Computed values

GaCuLa₄ (#123) by DFT (PBEsol) -> average DOS within approximately ±0.2 eV of the Fermi level 1.056 states/eV per atom, Voigt–Reuss–Hill shear modulus 16.95 GPa, Hill-averaged Young's modulus 43.25 GPa, second-order elastic constant C11 62.59 GPa, second-order elastic constant C12 39.12 GPa, second-order elastic constant C13 21.38 GPa
ZrPtGa (P63/mmc), -0.75% uniaxial strain along [11-20] by DFT-LDA -> average DOS within approximately ±0.2 eV of the Fermi level 0.536 states/eV per atom, strain energy 0.538 meV per atom, σ (uniaxial, tension positive) -1.659 GPa
Rh₂TaHf₃ (#123) by DFT (r2SCAN) -> average DOS within approximately ±0.2 eV of the Fermi level 0.605 states/eV per atom, direction-averaged Drude plasma frequency 4.820 eV, unscreened plasma energy in the basal plane 5.659 eV, ωp ∥ c 2.377 eV, product of resistivity and electron mean free path, averaged over directions 11.52 10⁻¹⁶ Ω m², (ρλ)_ab 8.369 10⁻¹⁶ Ω m²
SnGe₃ (#160) by hybrid DFT (HSE06) -> average DOS within approximately ±0.2 eV of the Fermi level 0.015 states/eV per atom